Calculated properties

a single Zn adatom on Rh(110) by DFT (PBEsol) => distance to the closest Rh atom at the energetically most favorable site 2.51 Å, adsorption height at the most stable site, measured from the clean surface's topmost atom 1.22 Å, Bader charge in the most favourable adsorption site 0.29 e, adatom spin moment magnitude (Hirshfeld) at the preferred adsorption site 0.00 μB